Calculated properties

At the rev-vdW-DF2 level, the reaction IrCl(CO)3(g) + 1/2 H2(g) → Ir(s) + 3 CO(g) + HCl(g) (remark: this method missed its lab check, putting depositions too far uphill) shows a ΔE_rxn (electronic) of 1.93 eV, a Gibbs free energy of reaction at 200 °C and 1 bar partial pressure of each gas of 0.15 eV, a Gibbs free energy of reaction at 300 °C and 1 bar partial pressure of each gas of -0.19 eV and a Gibbs free energy of reaction at 400 °C and 1 bar partial pressure of each gas of -0.52 eV.

At the optB88-vdW//rev-vdW-DF2 level, the reaction Mo(N(CH3)2)4(g) + 4 H2(g) → Mo(s) + 2 N2(g) + 8 CH4(g) (remark: this method missed its lab check, putting depositions too far uphill) shows a ΔE_rxn (electronic) of -5.74 eV, a Gibbs free energy of reaction at 200 °C and 1 bar partial pressure of each gas of -9.19 eV, a Gibbs free energy of reaction at 300 °C and 1 bar partial pressure of each gas of -9.93 eV and a Gibbs free energy of reaction at 400 °C and 1 bar partial pressure of each gas of -10.65 eV.

According to r²SCAN+rVV10//rev-vdW-DF2, the reaction Ru(cymene)(tmm)(g) + 4 CH3CH(CH3)OH(g) → Ru(s) + 4 CH3C(CH3)O(g) + 7 C2H4(g) (cymene: p-cymene, tmm: trimethylenemethane) (remark: this method missed its lab check, putting depositions too far uphill) has a ΔE_rxn (electronic) of 5.67 eV, a Gibbs free energy of reaction at 200 °C and 1 bar partial pressure of each gas of -0.15 eV, a Gibbs free energy of reaction at 300 °C and 1 bar partial pressure of each gas of -1.22 eV and a Gibbs free energy of reaction at 400 °C and 1 bar partial pressure of each gas of -2.27 eV.

According to rev-vdW-DF2, the reaction 1/2 [RhCl(CO)2]2(g) + 1/3 NH3(g) → Rh(s) + 2 CO(g) + 1/6 N2(g) + HCl(g) (remark: this method missed its lab check, putting depositions too far uphill) has a ΔE_rxn (electronic) of 1.88 eV, a Gibbs free energy of reaction at 200 °C and 1 bar partial pressure of each gas of 0.12 eV, a Gibbs free energy of reaction at 300 °C and 1 bar partial pressure of each gas of -0.19 eV and a Gibbs free energy of reaction at 400 °C and 1 bar partial pressure of each gas of -0.51 eV.

According to RPBE//rev-vdW-DF2, the reaction MoOCl4(g) + 5/2 Si2H6(g) → MoSi2(s) + 2 SiCl2(g) + SiO(g) + 15/2 H2(g) (remark: this method missed its lab check, putting depositions too far uphill) has a ΔE_rxn (electronic) of 0.18 eV, a Gibbs free energy of reaction at 200 °C and 1 bar partial pressure of each gas of -4.11 eV, a Gibbs free energy of reaction at 300 °C and 1 bar partial pressure of each gas of -4.92 eV and a Gibbs free energy of reaction at 400 °C and 1 bar partial pressure of each gas of -5.73 eV.